GaZn₅Ca₆(010) surface (Cmmm, no. 65), t_film = 15.3 Å; HSE06 hybrid DFT; density of states within about 0.2 eV of the Fermi level: 0.573 states/eV per atom
half-Heusler RuZrSb(110) surface, t_film = 19.9 Å; DFT (PBEsol); computed band gap: 0.00 eV
GaNaSi(112̄0) surface (P6₃/mmc, no. 194), t_film = 4.1 Å; HISS; electron affinity: 2.48 eV
SnCu₂Sc₂(101) surface (P4/mbm, no. 127), t_film = 9.3 Å; r2SCAN meta-GGA; density of states within about 0.2 eV of the Fermi level: 0.671 states/eV per atom